Simulation summary

| compound | system | theory | remark | result |
|---|---|---|---|---|
| amorphous Ga-Zn-O with Ga:Zn = 5:1 | O atom (bonded to 3 Ga; 3.52 Å from the defect) at interstitial H (charge +1; as a hydroxyl; nearest metals Ga at 2.3 Å, Ga at 2.4 Å, Ga at 2.7 Å, Ga at 2.9 Å and Ga at 3.0 Å) | LAK on r2SCAN geometries | such values missed their lab check; a learned potential made the glass | C_Q (e²qQ/h) of ¹⁷O 4.48 MHz |
| amorphous Ga-Zn-O with Ga:Zn = 1:2 | O atom (bonded to 1 Ga and 2 Zn; 3.95 Å from the defect) at interstitial H (charge +1; as a hydroxyl; nearest metals Zn at 2.2 Å, Ga at 2.5 Å, Zn at 2.5 Å, Zn at 2.9 Å and Ga at 3.0 Å) | HSE06 on r2SCAN geometries | such values missed their lab check; a learned potential made the glass | C_Q (e²qQ/h) of ¹⁷O 5.71 MHz |
| amorphous In-Ga-Zn oxide (In:Ga:Zn = 1:2:1) | O atom (bonded to 2 In and 2 Ga; 3.77 Å from the defect) at interstitial H (charge -1; as a hydroxyl; nearest metals Zn at 2.3 Å, Zn at 2.4 Å, Zn at 2.6 Å, Ga at 2.8 Å and Ga at 3.5 Å) | LAK on r2SCAN geometries | such values missed their lab check; a learned potential made the glass; metals trap two of the electrons, and in HSE06 such forms are almost never as stable as charge +1; includes a lasting rearrangement of the glass | C_Q (e²qQ/h) of ¹⁷O 2.58 MHz |
| amorphous multicomponent oxide with In, Ga and Zn cations in a mole ratio of 3:1:1 | O atom (bonded to 3 In; 3.00 Å from the defect) at an O vacancy with one H 3.6 Å away (charge -1; as H on metal; the missing O was bonded to 2 In and 1 Zn; the metals nearest to the vacant site are In at 1.6 Å, In at 2.1 Å, In at 2.2 Å, Zn at 2.6 Å and Zn at 3.1 Å) | r2SCAN meta-GGA | such values missed their lab check; a learned potential made the glass; it may ionize in a larger cell; metals trap two of the electrons, and in HSE06 such forms are almost never as stable as charge +1 | C_Q (e²qQ/h) of ¹⁷O -3.71 MHz; η (EFG) 0.53 |
| amorphous In-Zn-O with In:Zn = 2:1 | O atom (bonded to 2 In and 1 Zn; 3.23 Å from the defect) at interstitial H (charge -1; as H on metal; nearest metals In at 1.8 Å, Zn at 2.2 Å, Zn at 2.5 Å, In at 2.7 Å and In at 3.0 Å) | r2SCAN meta-GGA | such values missed their lab check; a learned potential made the glass; usually not the lowest form at this charge; includes a lasting rearrangement of the glass | C_Q (e²qQ/h) of ¹⁷O 5.10 MHz; η (EFG) 0.53 |
| amorphous In-Zn-O with In:Zn = 5:1 | O atom (bonded to 2 In and 2 Zn at 2.09 to 2.17 Å), defect-free, quenched sample 3 | r2SCAN with semicore states | such values missed their lab check; a learned potential made the glass | C_Q (e²qQ/h) of ¹⁷O 3.07 MHz |
| amorphous In-Ga-O with In:Ga = 1:2 | O atom (bonded to 1 In and 2 Ga; 3.64 Å from the defect) at interstitial H (charge +1; as a hydroxyl; nearest metals Ga at 2.4 Å, In at 2.6 Å, Ga at 3.1 Å, Ga at 3.2 Å and In at 3.2 Å) | HSE06 on r2SCAN geometries | such values missed their lab check; a learned potential made the glass; includes a lasting rearrangement of the glass | C_Q (e²qQ/h) of ¹⁷O 5.23 MHz |
| amorphous In-Ga-O with In:Ga = 1:5 | O atom (bonded to 2 In and 1 Ga; 3.79 Å from the defect) at interstitial H (charge -1; as H on metal; nearest metals Ga at 1.5 Å, Ga at 2.2 Å, Ga at 2.6 Å, Ga at 3.2 Å and Ga at 3.3 Å) | LAK on r2SCAN geometries | such values missed their lab check; a learned potential made the glass; usually not the lowest form at this charge; the sign means little, as η is near 1 | C_Q (e²qQ/h) of ¹⁷O -3.72 MHz |
| amorphous In-Zn oxide (In:Zn = 1:5) | O atom (bonded to 1 In and 3 Zn; 3.46 Å from the defect) at interstitial H (charge +1; as a hydroxyl; nearest metals Zn at 2.3 Å, Zn at 2.4 Å, Zn at 2.8 Å, Zn at 2.8 Å and Zn at 2.8 Å) | r2SCAN meta-GGA | such values missed their lab check; a learned potential made the glass | C_Q (e²qQ/h) of ¹⁷O 1.38 MHz; η (EFG) 0.59 |
| amorphous multicomponent oxide with In, Ga and Zn cations in a mole ratio of 4:1:1 | O atom (bonded to 3 In; 3.76 Å from the defect) at an O vacancy with one H 2.6 Å away (charge -1; as H on metal; the missing O was bonded to 3 In and 1 Zn; the metals nearest to the vacant site are Ga at 1.7 Å, In at 1.7 Å, In at 2.5 Å, In at 2.9 Å and Zn at 3.2 Å) | r2SCAN meta-GGA | such values missed their lab check; a learned potential made the glass; metals trap two of the electrons, and in HSE06 such forms are almost never as stable as charge +1 | C_Q (e²qQ/h) of ¹⁷O 5.86 MHz; η (EFG) 0.66 |
| amorphous In-Zn-O with In:Zn = 1:1 | O atom (bonded to 3 In and 1 Zn; 2.76 Å from the defect) at an O vacancy (charge +2; the missing O was bonded to 2 In and 2 Zn; nearest metals In at 2.4 Å, In at 2.7 Å, Zn at 2.7 Å, Zn at 2.7 Å and Zn at 2.7 Å) | HSE06 on r2SCAN geometries | such values missed their lab check; a learned potential made the glass | C_Q (e²qQ/h) of ¹⁷O -3.92 MHz |
| amorphous multicomponent oxide with In, Ga and Zn cations in a mole ratio of 4:2:3 | O atom (bonded to 2 In, 1 Ga and 1 Zn; 3.16 Å from the defect) at an O vacancy (charge +2; the missing O was bonded to 2 In, 1 Ga and 1 Zn; nearest metals In at 2.1 Å, Zn at 2.3 Å, Ga at 2.5 Å, In at 2.7 Å and In at 3.4 Å) | HSE06 on r2SCAN geometries | such values missed their lab check; a learned potential made the glass | C_Q (e²qQ/h) of ¹⁷O 3.78 MHz |
| amorphous Ga-Zn oxide (Ga:Zn = 1:5) | O atom (bonded to 4 Zn; 3.20 Å from the defect) at an O vacancy holding one H (charge +1; as H on metal; the missing O was bonded to 4 Zn; nearest metals Zn at 1.6 Å, Zn at 2.0 Å, Zn at 2.1 Å, Zn at 2.9 Å and Zn at 3.5 Å) | LAK on r2SCAN geometries | such values missed their lab check; a learned potential made the glass | C_Q (e²qQ/h) of ¹⁷O 1.31 MHz |
| amorphous multicomponent oxide with In, Ga and Zn cations in a mole ratio of 1:3:6 | O atom (bonded to 1 In, 1 Ga and 2 Zn; 3.19 Å from the defect) at an O vacancy (charge +2; the missing O was bonded to 3 In and 1 Zn; nearest metals Zn at 2.4 Å, In at 2.4 Å, In at 2.5 Å, In at 2.7 Å and In at 2.9 Å) | LAK on r2SCAN geometries | such values missed their lab check; a learned potential made the glass; includes a lasting rearrangement of the glass | C_Q (e²qQ/h) of ¹⁷O -1.35 MHz |
| non-crystalline InGaZnO$_{4}$ formed by cooling at 270 kelvin per picosecond | O atom (bonded to 1 In, 2 Ga and 1 Zn; 2.93 Å from the defect) at interstitial H (charge +1; as a hydroxyl; nearest metals Ga at 2.4 Å, Zn at 2.5 Å, Ga at 3.2 Å, Ga at 3.3 Å and In at 3.4 Å) | HSE06 on r2SCAN geometries | such values missed their lab check; a learned potential made the glass | C_Q (e²qQ/h) of ¹⁷O -1.64 MHz |
| Ga$_{2}$O$_{3}$ in the amorphous state | O atom (neighbours Ga at 1.89 Å (which has 4 O), Ga at 1.91 Å (4 O), Ga at 2.01 Å (5 O); 1.68 Å from the defect) at an O vacancy (charge +2; the missing O was bonded to 3 Ga; nearest metals Ga at 1.6 Å, Ga at 2.0 Å, Ga at 2.1 Å, Ga at 3.6 Å and Ga at 3.6 Å) | HSE06 on r2SCAN geometries | such values missed their lab check; a learned potential made the glass; includes a lasting rearrangement of the glass | C_Q (e²qQ/h) of ¹⁷O 6.59 MHz; η (EFG) 0.37 |
| amorphous Ga-Zn-O with Ga:Zn = 2:1 | O atom (bonded to 2 Ga and 2 Zn; 3.88 Å from the defect) at interstitial H (charge -1; as a hydroxyl; nearest metals Ga at 2.4 Å, Zn at 2.5 Å, Zn at 2.7 Å, Ga at 3.2 Å and Ga at 3.2 Å) | LAK on r2SCAN geometries | such values missed their lab check; a learned potential made the glass; metals trap two of the electrons | C_Q (e²qQ/h) of ¹⁷O -3.40 MHz |
| amorphous multicomponent oxide with In, Ga and Zn cations in a mole ratio of 3:2:1 | O atom (bonded to 3 In and 1 Ga at 2.00 to 2.19 Å), defect-free, quenched sample 6 | r2SCAN with semicore states | such values missed their lab check; a learned potential made the glass; the sign means little, as η is near 1 | C_Q (e²qQ/h) of ¹⁷O 3.24 MHz |
| amorphous In-Ga-O with In:Ga = 2:1 | O atom (bonded to 3 In and 1 Ga; 3.77 Å from the defect) at an O vacancy holding one H (charge +1; as H on metal; the missing O was bonded to 2 In and 1 Ga; nearest metals In at 1.9 Å, Ga at 2.0 Å, In at 2.5 Å, In at 3.4 Å and In at 3.4 Å) | HSE06 on r2SCAN geometries | such values missed their lab check; a learned potential made the glass | C_Q (e²qQ/h) of ¹⁷O -2.28 MHz |
| amorphous In-Ga oxide (In:Ga = 1:1) | O atom (bonded to 3 In and 1 Ga; 2.99 Å from the defect) at interstitial H (charge -1; as H on metal; nearest metals In at 1.8 Å, Ga at 2.9 Å, Ga at 3.0 Å, Ga at 3.2 Å and Ga at 3.3 Å) | r2SCAN meta-GGA | such values missed their lab check; a learned potential made the glass; usually not the lowest form at this charge | C_Q (e²qQ/h) of ¹⁷O -0.70 MHz; η (EFG) 0.64 |
| amorphous multicomponent oxide with In, Ga and Zn cations in a mole ratio of 2:3:1 | O atom (bonded to 2 In and 1 Ga; 3.54 Å from the defect) at an O vacancy holding one H (charge -1; as H on metal; the missing O was bonded to 1 In, 2 Ga and 1 Zn; nearest metals Zn at 1.6 Å, Ga at 2.0 Å, Ga at 2.1 Å, In at 2.5 Å and Ga at 2.9 Å) | HSE06 on r2SCAN geometries | such values missed their lab check; a learned potential made the glass; it may ionize in a larger cell; metals trap two of the electrons, and in HSE06 such forms are almost never as stable as charge +1 | C_Q (e²qQ/h) of ¹⁷O 5.24 MHz |
| amorphous In-Ga-Zn oxide (In:Ga:Zn = 3:1:2) | O atom (bonded to 2 In and 1 Ga; 3.80 Å from the defect) at an O vacancy with one H 4.0 Å away (charge -1; as H on metal; the missing O was bonded to 2 In and 2 Zn; the metals nearest to the vacant site are In at 1.3 Å, In at 1.7 Å, In at 2.8 Å, Zn at 3.8 Å and Ga at 3.8 Å) | r2SCAN meta-GGA | such values missed their lab check; a learned potential made the glass; metals trap two of the electrons, and in HSE06 such forms are almost never as stable as charge +1 | C_Q (e²qQ/h) of ¹⁷O 4.77 MHz; η (EFG) 0.41 |
| amorphous In-Zn oxide (In:Zn = 1:2) | O atom (bonded to 2 In and 2 Zn; 3.85 Å from the defect) at interstitial H (charge -1; as H on metal; nearest metals Zn at 1.8 Å, In at 1.9 Å, In at 2.3 Å, Zn at 2.8 Å and Zn at 3.2 Å) | r2SCAN meta-GGA | such values missed their lab check; a learned potential made the glass; usually not the lowest form at this charge; includes a lasting rearrangement of the glass | C_Q (e²qQ/h) of ¹⁷O -2.53 MHz; η (EFG) 0.26 |
| amorphous multicomponent oxide with In, Ga and Zn cations in a mole ratio of 1:4:1 | O atom (bonded to 2 Ga and 1 Zn at 1.83 to 1.96 Å), defect-free, quenched sample 4 | r2SCAN with semicore states | such values missed their lab check; a learned potential made the glass | C_Q (e²qQ/h) of ¹⁷O 4.23 MHz |
| amorphous multicomponent oxide with In, Ga and Zn cations in a mole ratio of 10:1:1 | O atom (bonded to 3 In and 1 Zn; 3.61 Å from the defect) at interstitial H (charge -1; as a hydroxyl; nearest metals In at 2.6 Å, In at 2.6 Å, In at 2.8 Å, In at 2.9 Å and Zn at 2.9 Å) | HSE06 on r2SCAN geometries | such values missed their lab check; a learned potential made the glass; metals trap two of the electrons, and in HSE06 such forms are almost never as stable as charge +1; includes a lasting rearrangement of the glass; the sign means little, as η is near 1 | C_Q (e²qQ/h) of ¹⁷O -1.69 MHz |
| amorphous multicomponent oxide with In, Ga and Zn cations in a mole ratio of 5:1:6 | O atom (bonded to 1 In, 1 Ga and 2 Zn; to 1 In and 3 Zn without the defect; 3.43 Å from the defect) at an O vacancy holding one H (charge +1; as H on metal; the missing O was bonded to 4 Zn; nearest metals Zn at 1.9 Å, Zn at 1.9 Å, Zn at 1.9 Å, Zn at 2.2 Å and Ga at 3.4 Å) | HSE06 on r2SCAN geometries | such values missed their lab check; a learned potential made the glass | C_Q (e²qQ/h) of ¹⁷O 2.53 MHz |
| amorphous Ga-Zn-O with Ga:Zn = 1:1 | O atom (bonded to 1 Ga and 2 Zn; 3.83 Å from the defect) at interstitial H (charge +1; as a hydroxyl; nearest metals Zn at 2.5 Å, Ga at 2.5 Å, Zn at 2.5 Å, Zn at 2.6 Å and Ga at 2.8 Å) | r2SCAN meta-GGA | such values missed their lab check; a learned potential made the glass; includes a lasting rearrangement of the glass | C_Q (e²qQ/h) of ¹⁷O 5.07 MHz; η (EFG) 0.78 |
| amorphous multicomponent oxide with In, Ga and Zn cations in a mole ratio of 2:1:3 | O atom (bonded to 1 In and 3 Zn; 3.89 Å from the defect) at an O vacancy (charge 0; the missing O was bonded to 1 In, 1 Ga and 1 Zn; nearest metals Ga at 1.7 Å, Zn at 1.7 Å, In at 2.2 Å, In at 3.0 Å and Zn at 3.3 Å) | HSE06 on r2SCAN geometries | such values missed their lab check; a learned potential made the glass | C_Q (e²qQ/h) of ¹⁷O -2.90 MHz |
| amorphous multicomponent oxide with In, Ga and Zn cations in a mole ratio of 2:1:2 | O atom (bonded to 1 In and 2 Ga; to 2 In and 2 Ga without the defect; 2.84 Å from the defect) at an O vacancy (charge +2; the missing O was bonded to 2 In and 1 Zn; nearest metals In at 2.3 Å, Zn at 2.6 Å, Zn at 2.8 Å, In at 2.9 Å and Zn at 3.2 Å) | r2SCAN meta-GGA | such values missed their lab check; a learned potential made the glass | C_Q (e²qQ/h) of ¹⁷O 3.07 MHz; η (EFG) 0.62 |
| amorphous multicomponent oxide with In, Ga and Zn cations in a mole ratio of 1:3:2 | O atom (bonded to 1 In, 1 Ga and 1 Zn; 2.68 Å from the defect) at an O vacancy (charge +2; the missing O was bonded to 2 In, 1 Ga and 1 Zn; nearest metals Zn at 2.2 Å, In at 2.3 Å, In at 2.3 Å, Ga at 2.9 Å and Ga at 3.2 Å) | HSE06 on r2SCAN geometries | such values missed their lab check; a learned potential made the glass | C_Q (e²qQ/h) of ¹⁷O 5.17 MHz |
| amorphous In2O3 | O atom (bonded to 4 In; 3.59 Å from the defect) at an O vacancy holding two H (charge +2; as one H on metal and a hydroxyl; the missing O was bonded to 4 In; nearest metals In at 2.0 Å, In at 2.3 Å, In at 2.4 Å, In at 2.9 Å and In at 4.0 Å) | r2SCAN meta-GGA | such values missed their lab check; a learned potential made the glass | C_Q (e²qQ/h) of ¹⁷O 2.25 MHz; η (EFG) 0.61 |
| amorphous In-Ga oxide (In:Ga = 3:1) | O atom (bonded to 4 In; 3.11 Å from the defect) at an O vacancy (charge 0; the missing O was bonded to 4 In; nearest metals In at 1.7 Å, In at 2.2 Å, In at 2.4 Å, In at 2.8 Å and In at 3.3 Å) | HSE06 on r2SCAN geometries | such values missed their lab check; a learned potential made the glass; it may ionize in a larger cell | C_Q (e²qQ/h) of ¹⁷O 3.81 MHz |